Simulation summary

a-InGaZnO4 at a low density of 5.24 g/cm³, Ga atom (neighbours O at 1.82, 1.83 and 1.86 Å; H at 1.62 Å; nearest metal Ga at 3.06 Å; 1.62 Å from the defect) at an O vacancy holding two H (charge +2; as one H on metal and a hydroxyl; the missing O was bonded to 2 In and 1 Ga; nearest metals Ga at 1.8 Å, In at 2.3 Å, In at 2.4 Å, Ga at 3.2 Å and In at 3.4 Å) / HSE06 on r²SCAN geometries (remark: such values missed their lab check; a learned potential made the glass) / ⁷¹Ga QCC (C_Q): 10.7 MHz / electric field gradient asymmetry parameter: 0.85
a-In-Ga-O (cation ratio In:Ga = 1:1), Ga atom (bonded to 4 O; 2.92 Å from the defect) at interstitial H (charge -1; as a hydroxyl; nearest metals Ga at 2.4 Å, In at 2.6 Å, Ga at 2.9 Å, Ga at 3.0 Å and Ga at 3.1 Å) / LAK on r²SCAN geometries (remark: such values missed their lab check; a learned potential made the glass; metals trap two of the electrons, and in HSE06 such forms are almost never as stable as charge +1; includes a lasting rearrangement of the glass) / ⁷¹Ga QCC (C_Q): 17.3 MHz
amorphous In-Ga oxide (In:Ga = 1:5), Ga atom (bonded to 4 O; 2.48 Å from the defect) at interstitial H (charge +1; as a hydroxyl; nearest metals Ga at 2.4 Å, Ga at 2.5 Å, In at 2.5 Å, Ga at 2.8 Å and Ga at 2.9 Å) / HSE06 on r²SCAN geometries (remark: such values missed their lab check; a learned potential made the glass) / ⁷¹Ga QCC (C_Q): -13.8 MHz
amorphous Ga2O3, Ga atom (bonded to 5 O; 3.35 Å from the defect) at an O vacancy holding one H (charge -1; as H on metal; the missing O was bonded to 3 Ga; nearest metals Ga at 1.7 Å, Ga at 1.9 Å, Ga at 2.2 Å, Ga at 2.7 Å and Ga at 3.2 Å) / HSE06 on r²SCAN geometries (remark: such values missed their lab check; a learned potential made the glass; metals trap two of the electrons, and in HSE06 such forms are almost never as stable as charge +1) / ⁷¹Ga QCC (C_Q): 26.0 MHz